Calculated properties

* HfAlCN in P3m1: PBE (remark: doubtful: the gap is so narrow that the bands may be inverted) hole effective mass (harmonic mean over directions) 0.242 mₑ
* Al2AsP in P-4m2: PBEsol hole effective mass (harmonic mean over directions) 0.283 mₑ, arithmetic mean of the Voigt and Reuss shear moduli 42.50 GPa, Hill-averaged Young's modulus 108.2 GPa, maximum zone-centre phonon frequency ω$_{max}$ of the modelled cell 412.9 cm⁻¹, mixing energy relative to AlAs and AlP in the F$\bar{4}$3m structure 6.868 meV atom⁻¹, ν$_{VRH}$ 0.273